Calculations on splitting of chemisorbed Mo(C6H6) into a molybdenum adatom and adsorbed C6H6 on Mo(110) with rev-vdW-DF2 (remark: this method missed its lab check) yield a forward barrier Ea,fwd, referenced to the adsorbed reactant of 0.38 eV.